Simulation summary

Crystal, Space group, System, Theory, Remark, Result
bare monoclinic HfO2(-111), -, "reaction WF5* → WF4* + F* (further dissociation; following WF6 → WF5* + F*; the grafted W is bonded to two O of the surface), 1.31 nm² cell", r2SCAN+rVV10, not checked against measurements, "reaction energy -0.71 eV; ΔE_rxn, product at the best site found -1.70 eV"
RuTi, Pm-3m, "antimony atom occupying a ruthenium lattice site, element-rich limits at μi = μi(pure element) or where a vacancy formation energy reaches zero, other compounds neglected", optB86b-vdW on r2SCAN geometries, not checked against measurements, heat of solution of bulk antimony at the Ru-rich limit 2.18 eV; heat of solution of bulk antimony at the Ti-rich limit 0.65 eV
conversion of adsorbed Al(CH3)3Cl and adsorbed RuCl(CO)3 into adsorbed Ru(CH3)Cl(CO)3 and adsorbed Al(CH3)2Cl on Al/Ru-terminated RuAl(110), -, -, optB88-vdW//rev-vdW-DF2, this method puts whole depositions too far uphill, energy of reaction with all species adsorbed separately -1.01 eV
bare Au(111), -, "ordered monolayer of the amine C4H11N (R-NH2 → RNH2*, R = butyl)", r2SCAN+rVV10 on rev-vdW-DF2 geometries, "not checked against measurements; without the herringbone reconstruction; a small difference, which magnifies errors; at one density or more, not every molecule is bonded to the surface", energy change per molecule added on taking the packing density from 3.92 to 4.58 per nm² (negative if energy is released) 0.3 eV; energy change per molecule added on taking the packing density from 4.58 to 5.49 per nm² (negative if energy is released) -1.7 eV
ZrO2 glass, -, "reaction Zr-O + HBr → Zr-Br + H-O of one molecule with one Zr-O bond, for one representative 2.18 Å Zr–O bond, attacked Zr coordinated by 7 O, leaving O by 3 Zr, at 102° and 103° to the breaking bond", transition-state theory on r2SCAN+rVV10, not checked against measurements; a learned potential made the glass; other bonds change too; may be several orders of magnitude too high; the search is unsure in glasses with a metal; the attacked bond doesn't fully break; no tunnelling or back reaction, "log₁₀ of the elementary-step rate constant in s⁻¹ once the molecule has reached the bond, at 25 °C 10.3; reaction rate per bond at 25 °C in equilibrium with a gas reservoir at 1 bar (log10 of the value in s⁻¹) -68.2"
wurtzite AlN, P63mc, "Si on Al's site next to Y on Al's site, charge -1, C1 symmetry", r2SCAN, -, ⟨d(Si–N)⟩ over 3 N neighbors of the defect Si 1.824 Å; net integrated spin magnetization 0 μ_B
"OH/H-terminated Ge(100)-(2×1) (one of each per dimer, all OH on the same side of the dimer row)", -, "N atom (in C9H17N2Zr; bonded to 2 C and Zr; accepting an H bond from O; one of 2 alike) of the adsorbed product of the step O-H* + ZrCp(NMe2)3 → O-Zr(C5H5)(NMe2)2* + HNMe2, coverage = 0.78/nm2", PBEsol ΔSCF on r2SCAN+rVV10 geometries, "its lab check passed, but had no case like this; the product may have lower forms", "EB(N 1s) (adsorbate-free surface E_vac = 0, calibrated to one experimental line) 402.51 eV"
Ga-Zn-O in the amorphous phase (Ga:Zn at. ratio 1:2), -, "12 O atoms (those within 4 Å of the defect) at an O vacancy (charge +2; the missing O was bonded to 1 Ga and 2 Zn; nearest metals Zn at 1.7 Å, Ga at 2.6 Å, Zn at 3.1 Å, Zn at 3.2 Å and Ga at 3.3 Å)", r2SCAN, "not checked against measurements; a learned potential made the glass; without the cell's charged background, about 0.2 eV higher per unit of positive charge", initial-state ⟨EB(defect) − EB(no defect)⟩ for the O 1s level of the same atoms -0.01 eV
amorphous In-Zn oxide (In:Zn = 1:3), -, "O atom (bonded to 3 In and 2 Zn; to 2 In and 2 Zn without the defect; 3.72 Å from the defect) at an O vacancy with one H 3.4 Å away (charge -1; as H on metal; the missing O was bonded to 3 In and 1 Zn; the metals nearest to the vacant site are In at 1.7 Å, Zn at 2.0 Å, Zn at 2.2 Å, Zn at 2.7 Å and Zn at 3.0 Å)", r2SCAN, "such values missed their lab check; a learned potential made the glass; it may ionize in a larger cell; metals trap two of the electrons, and in HSE06 such forms are almost never as stable as charge +1", ¹⁷O C_Q -1.39 MHz; quadrupolar asymmetry parameter ηQ 0.54
"Ni(CH2CHCH2)* + H* → Ni* + CH3CHCH2* on Ni2Al3 (10-11), Al-terminated surface", -, -, harmonic transition-state theory on r2SCAN+rVV10//rev-vdW-DF2, "the same calculation in rev-vdW-DF2 missed its lab check on barriers; the surface itself rearranges; the saddle is only one stage's, and another may be higher; DFT didn't follow the whole path", "200 °C forward rate constant per site at unit coverages, log10(k/s⁻¹) -5.9; 300 °C forward rate constant per site at unit coverages, log10(k/s⁻¹) -2.7; 400 °C forward rate constant per site at unit coverages, log10(k/s⁻¹) -0.5"
In-Ga-O in the amorphous phase (In:Ga at. ratio 1:2), -, "O atom (bonded to 1 In and 2 Ga; 3.59 Å from the defect) at interstitial H (charge -1; as a hydroxyl; nearest metals Ga at 2.3 Å, Ga at 2.4 Å, Ga at 2.6 Å, Ga at 3.0 Å and In at 3.3 Å)", HSE06 on r2SCAN geometries, "such values missed their lab check; a learned potential made the glass; metals trap two of the electrons, and in HSE06 such forms are almost never as stable as charge +1", ¹⁷O C_Q 5.74 MHz
Ga-Zn-O in the amorphous phase (Ga:Zn at. ratio 1:1), -, H on metal at an O vacancy holding two H (charge +2), r2SCAN, "such values missed their lab check, which had only other elements; a learned potential made the glass; some sites include a lasting rearrangement of the glass", "mean abs(C_Q) for ²H over 8 sites 0.074 MHz; unsigned quadrupolar coupling C_Q of the ²H nucleus, lowest value among 8 sites 0.055 MHz; upper end of the range of ²H C_Q magnitudes at 8 sites 0.111 MHz; SD (1σ) of abs(C_Q) for ²H over 8 sites 0.016 MHz"
clean Pt(111) surface, -, "C atom (in C4H10AlO; bonded to 3 H and C; one of 2 alike) of the adsorbed product of the step AlMe2(OiPr) → AlMe(OiPr)* + Me*, coverage = 0.94/nm2", RPBE ΔSCF on r2SCAN+rVV10 geometries, not checked against measurements; the program warned about the relaxation's electronic state; the product may have lower forms, "core-level C 1s binding-energy shift (relative to C bonded to 3 H and C in gaseous AlMe2(OiPr), after adding the adsorbate-free surface's work function) -0.68 eV"
a bilayer of GaSe-type Ga2SeTe (Se-Ga-Ga-Te from the bottom) sliding from AbbA BaaB to AbbA CbbC stacking, -, "sites lettered from the bottom, anions in capitals", HSE06-D3(BJ) on r2SCAN+rVV10 geometries, not checked against measurements, change in the electrostatic potential rise from the vacuum below to the vacuum above -7.8 mV; switchable out-of-plane polarization P_2D (half the absolute change in dipole per area) 0.035 pC/m
"antipolar o-Hf0.5Zr0.5O2 (201) film (Pbca, freestanding, 12 cation layers thick)", -, "indices based on a 10.0 × 5.2 × 5.1 Å unit cell, layered Hf/Zr ordering, bare surfaces", r2SCAN+rVV10, not checked against measurements, "out-of-plane distance between metal-ion layers 1 and 2, numbered from each free surface and averaged over the two 1.680 Å; out-of-plane distance between metal-ion layers 2 and 3, numbered from each free surface and averaged over the two 1.781 Å; out-of-plane distance between metal-ion layers 3 and 4, numbered from each free surface and averaged over the two 1.787 Å; out-of-plane distance between metal-ion layers 4 and 5, numbered from each free surface and averaged over the two 1.777 Å; out-of-plane distance between metal-ion layers 5 and 6, numbered from each free surface and averaged over the two 1.771 Å; out-of-plane distance between metal-ion layers 6 and 7, numbered from each free surface and averaged over the two 1.789 Å"
"GaAs(110), with one OH on each top Ga and one H on each top As", -, "band of the antisymmetric Si-C stretch of CH3 bonded to Si (mixed with the rock of CH3 bonded to Si; 2 modes per cell) at the reacting site after the step O-H* + SiMe3(NMe2) → O-SiMe3* + HNMe2, 1.4 nm² cell", r2SCAN+rVV10, the product may have lower forms, lowest harmonic frequency in the band 678 cm-1; maximum harmonic wavenumber among the band's modes 689 cm-1
hydroxylated α-Al2O3(0001) (15.3 bridging OH nm⁻²), -, "reaction O-SiH2(NEt2)* + H2O → O-SiH2(OH)* + HNEt2 (co-reactant's ligand exchange; following O-H* + SiH2(NEt2)2 → O-SiH2(NEt2)* + HNEt2; the grafted Si is bonded to one O of the surface), 1.37 nm² supercell", r2SCAN+rVV10, -, ZPVE correction to ΔE‡ referenced to the adsorbed reactants -0.05 eV; change in zero-point energy from the separated reactants to the transition state 0.04 eV; ZPE correction to the pre-reaction adsorption energy 0.09 eV; ZPE correction to the reaction energy from separated reactants to separated products 0.11 eV
a-InGaZnO (In:Ga:Zn = 3:2:1), -, "O atom (bonded to 2 In, 1 Ga and 1 Zn at 1.86 to 2.23 Å), quenched sample no. 4, free of defects", LAK on r2SCAN geometries, such values missed their lab check; a learned potential made the glass, ¹⁷O C_Q -1.94 MHz
wurtzite GaN, P63mc, "Si on Ga's site next to interstitial N, charge +1, spin 1/2, about Cs symmetry, nucleus: Ga with 4 N at 1.91 to 1.94 Å, 2.6 Å from the atom with the most spin", HSE06, -, nuclear quadrupole coupling constant (NQCC) of gallium-69 33.3 MHz; electric field gradient asymmetry parameter 0.41; atomic spin population (Voronoi partitioning) 0.023 electrons; s-orbital spin population in the atom's PAW sphere 0.006 electrons; integrated p spin density inside the atomic PAW sphere 0.019 electrons; d-projected spin magnetization within the atom's PAW sphere 0.010 electrons
CaMgSi2O6 glass, -, "reaction Ca-O + H2 → Ca-H + H-O of one molecule with one Ca-O bond, a single representative Ca–O bond, 2.47 Å, whose attacked Ca has 5 O nearest neighbours and whose leaving O has 1 Si, 2 Mg and 1 Ca at angles of 92°, 97° and 117° to it", r2SCAN+rVV10, "a learned potential made the glass; other bonds change too; rough, as the saddle's unstable mode wasn't resolved; includes a lasting rearrangement of the glass", ΔE_ZPE at the TS (vs. free gas + empty glass) 0.17 eV
a-InGaZnO (In:Ga:Zn = 2:1:2), -, "O atom (bonded to 2 In and 1 Ga; 3.50 Å from the defect) at interstitial H (charge +1; as a hydroxyl; nearest metals In at 2.5 Å, In at 2.5 Å, In at 2.7 Å, Zn at 3.0 Å and In at 3.3 Å)", r2SCAN, such values missed their lab check; a learned potential made the glass, ¹⁷O C_Q 6.11 MHz; quadrupolar asymmetry parameter ηQ 0.46
anatase TiO2, -, "cobalt atom occupying a titanium lattice site, charge +1, spin 1, about Cs symmetry, nucleus: Ti with 6 O at 1.94 to 2.00 Å, 3.01 Å from the atom with the most spin", HSE06, "hardly checked against measurements for such a metal; a lower, rearranged state exists", "⁴⁷Ti Fermi contact term a_iso -1.43 MHz; axial component of the ⁴⁷Ti hyperfine tensor, (A∥ − a_iso)/2 -0.19 MHz"
ALD surface step HCOOH* + O* → HCOO* + OH* on Ru(0001) with 9.8 nm⁻² of preadsorbed O, -, surface cell area 1.02 nm², harmonic transition-state theory on r2SCAN+rVV10//rev-vdW-DF2, "the same calculation in rev-vdW-DF2 missed its lab check on clean surfaces' barriers; the saddle is mainly another motion than the bond's breaking; may be too fast, as any rise to the separated fragments isn't counted", "log10 of the site-normalized backward rate constant in s⁻¹ at unit coverages, 300 °C 5.1"
amorphous In-Ga-Zn oxide (In:Ga:Zn = 5:1:3), -, "Zn atom (bonded to 4 O; 3.48 Å from the defect) at interstitial H (charge -1; as a hydroxyl; nearest metals In at 2.5 Å, In at 2.5 Å, Zn at 2.5 Å, In at 2.6 Å and In at 2.7 Å)", HSE06 on r2SCAN geometries, "such values missed their lab check; a learned potential made the glass; it may ionize in a larger cell; metals trap two of the electrons, and in HSE06 such forms are almost never as stable as charge +1; includes a lasting rearrangement of the glass; the sign means little, as η is near 1", ⁶⁷Zn quadrupolar coupling constant C_Q -21.2 MHz
the reaction ZrCl4(g) + 4 SiH4(g) → ZrSi2(s) + 2 SiCl2(g) + 8 H2(g), -, -, rev-vdW-DF2, "this method missed its lab check, putting depositions too far uphill", "ΔE_elec of reaction 2.67 eV; ΔG_rxn (200 °C, each gas at 1 bar) -0.36 eV; ΔG_rxn (300 °C, each gas at 1 bar) -0.92 eV; ΔG_rxn (400 °C, each gas at 1 bar) -1.50 eV"
"wurtzite CdS (P6₃mc) in which Al replaces 6.25% of the Cd atoms, a dopant density of 1.2×10²¹ cm⁻³", -, "neutral dopants in a periodic supercell, lattice constants fixed at the undoped r2SCAN+rVV10 values, without SOC", TASK on r2SCAN geometries, the same calculation in HSE06 missed its lab check, calculated shift in bandgap energy from the undoped to the doped crystal (host-like band edges) -0.132 eV
amorphous In-Zn oxide (In:Zn = 2:1), -, nearest metal to an H on metal at an O vacancy holding one H (charge -1; with two electrons trapped on metals), HSE06 on r2SCAN geometries, "such values missed their lab check, which had only other elements; a learned potential made the glass; most sites may ionize in a larger cell; some sites aren't minima in HSE06; some sites include a lasting rearrangement of the glass; most sites are probably less stable than at charge +1", mean magnitude of the ¹¹⁵In quadrupolar coupling constant C_Q over 12 sites where that atom is In 274 MHz; minimum magnitude of the ¹¹⁵In quadrupolar coupling constant C_Q over 12 In sites 100 MHz; maximum magnitude of the ¹¹⁵In quadrupolar coupling constant C_Q over 12 In sites 463 MHz; variability (1 SD) in the magnitude of the ¹¹⁵In QCC (C_Q) across 12 In-occupied sites 116 MHz; mean abs(C_Q) of ¹¹⁵In over 7 sites coordinated by 4 O and 1 H 273 MHz; mean abs(C_Q) of ¹¹⁵In over 4 sites coordinated by 5 O and 1 H 255 MHz
"magnesium-doped zinc blende ZnS, 8.33 at.% on the cation sublattice", -, "no applied stress, one SQS realization with cell contents Zn44Mg4S48", r2SCAN+rVV10, -, ECN of Zn 4.0; mean bond length around Zn 2.328 Å; ECN of Mg 4.0; mean bond length around Mg 2.415 Å; ECN of S 4.0; mean bond length around S 2.334 Å
"bare CoSi2(111), ending in a Si-Co-Si trilayer", -, "Br atom (bonded to Ti; one of 2 alike) of intact adsorbed TiBr4, coverage 0.91 per nm²", RPBE ΔSCF on r2SCAN+rVV10 geometries, "its lab check passed, but had no case like this; partly dissociated, with a bond stretched by over 18%; at best metastable, as a reacted form is lower", "Br 3d5/2 binding energy (referenced to the Fermi level, calibrated to one measured line) 68.63 eV"
the reaction Co(CO)3(NO)* → Co(CO)3* + NO* on Al/Co-terminated CoAl(110) precovered with 4.4 CH3 per nm², -, 0.91 nm² cell, harmonic transition-state theory on optB88-vdW//rev-vdW-DF2, "the same calculation in rev-vdW-DF2 missed its lab check on clean surfaces' barriers; the layer rearranges into a higher form than its reference, and a lower one may exist; the barrier may be too high, as the path starts above the reactants' lowest state; the saddle has no imaginary mode on a rigid slab; may be too fast, as any rise to the separated fragments isn't counted", "200 °C forward rate constant, log10(k/s⁻¹) 5.3; 300 °C forward rate constant, log10(k/s⁻¹) 6.6; 400 °C forward rate constant, log10(k/s⁻¹) 7.6"
dissociation of adsorbed CH3CH2OH into CH2CH2OH* and H* on Rh(111) bearing 1.3 hexafluoroacetylacetonate per nm², -, "1.57 nm² cell, hfac: hexafluoroacetylacetonate", r2SCAN+rVV10//rev-vdW-DF2, the same calculation in rev-vdW-DF2 missed its lab check on clean surfaces' barriers; the slab's lower magnetic state isn't used; the clean surface's cell may differ in width, "TS energy shift, covered minus clean surface, gas-referenced -0.42 eV"
BeTe, F-43m, "sheared along [11-2] on (111), cell otherwise free to relax", r2SCAN, -, strain energy at 1.4% shear strain 0.5 meV per atom; strain energy at 3.5% shear strain 3.0 meV per atom; strain energy at 7% shear strain 11.7 meV per atom; strain energy at 10.5% shear strain 25.3 meV per atom; strain energy at 14% shear strain 43.3 meV per atom; strain energy at 17.5% shear strain 65.0 meV per atom